DFT results

We ran r2SCAN on a sheet of Sn2Ge2TeSe7 and found that its alloy formation energy referenced to the corresponding SnGeSe4 and SnGeTe4 sheets is 16.11 meV atom⁻¹.